Calculated properties

Nb2CrFe3 in R-3m, neutral Cr-on-Nb antisite (Cr_Nb), 24-atom host supercell, chemical potentials taken from the elemental phases
functional: r²SCAN
remark: doubtful: the cells may be in different spin or electronic states, so their differences needn't come from the stated change
energy of formation: -1.96 eV

TiNiSi4 in C2/m, neutral Ni vacancy (V_Ni), 36-atom host supercell, chemical potentials taken from the elemental phases
functional: HSE
remark: doubtful: it includes the strain energy of another functional's geometry
energy of formation: 2.34 eV

HfZrInAl in P4mm, neutral In-on-Al antisite (In_Al), 32-atom host supercell, chemical potentials taken from the elemental phases
functional: HSE
remark: doubtful: it includes the strain energy of another functional's geometry
energy of formation: 0.45 eV

Y3Sc2AlN6 in C2/m, neutral Y vacancy (V_Y) (site 1 of 2), 36-atom host supercell, chemical potentials taken from the elemental phases
functional: r2SCAN+D3(BJ)-ATM
energy of formation: 8.49 eV